Computed values

r²SCAN gives TiSi2As2SeS (space group Pnma) a crystal density of 3.72 g/cm^3, an energy relative to competing phases of 34 meV per atom and a cohesive energy per atom of 4.25 eV atom⁻¹. r²SCAN predicts that Mg2LuSbO6 (space group R-3) has a crystal density of 6.03 g/cm^3, an energy relative to competing phases of 34 meV per atom and a cohesive energy per atom of 5.46 eV atom⁻¹. r²SCAN gives Hf2CaSiO7 (space group Cmcm) a crystal density of 7.51 g/cm^3, an energy relative to competing phases of 50 meV per atom and a cohesive energy per atom of 7.09 eV atom⁻¹. r2SCAN+rVV10 gives Mg7Al2W4Mo4N18H2 (space group P-3m1) a crystal density of 7.51 g/cm^3, an energy relative to competing phases of 26 meV per atom and a cohesive energy per atom of 5.65 eV atom⁻¹. GGA-PBEsol predicts that SnPt4 (space group P4/m) has a crystal density of 18.82 g/cm^3, an energy relative to competing phases of 33 meV per atom and a density of states at the Fermi energy of 0.96 per eV per atom. r2SCAN+rVV10 predicts that Ba3SrO8 (space group P2/c) has a crystal density of 5.45 g/cm^3, an energy relative to competing phases of 4 meV per atom and a cohesive energy per atom of 4.78 eV atom⁻¹. r²SCAN gives CuPd2Li2 (space group I4/mmm) a crystal density of 7.16 g/cm^3, an energy relative to competing phases of 73 meV per atom, a cohesive energy per atom of 3.31 eV atom⁻¹ and a density of states at the Fermi energy of 0.22 per eV per atom. r2SCAN+rVV10 predicts that NiCaBN (space group P4/nmm) has a crystal density of 4.44 g/cm^3, an energy relative to competing phases of -68 meV per atom, a cohesive energy per atom of 5.57 eV atom⁻¹ and a density of states at the Fermi energy of 0.12 per eV per atom. Measurements on it find a density of 4.309 g/cm³ (tetragonal, from X-ray cell). r2SCAN+rVV10 predicts that Ca3PbSe3S (space group Pm-3m) has a crystal density of 4.75 g/cm^3, an energy relative to competing phases of 34 meV per atom and a cohesive energy per atom of 4.54 eV atom⁻¹. r2SCAN+U gives Ca8Ni15SiO39H (space group Pm) a crystal density of 3.69 g/cm^3, an energy relative to competing phases of 159 meV per atom and a density of states at the Fermi energy of 0.11 per eV per atom. r²SCAN predicts that ZrCd2Ca2Si3O12 (space group I41/acd) has a crystal density of 4.80 g/cm^3, an energy relative to competing phases of 89 meV per atom and a cohesive energy per atom of 5.84 eV atom⁻¹. r²SCAN predicts that Pt2Si3 (space group P21/c) has a crystal density of 9.85 g/cm^3, an energy relative to competing phases of 4 meV per atom, a cohesive energy per atom of 5.62 eV atom⁻¹ and a density of states at the Fermi energy of 0.21 per eV per atom.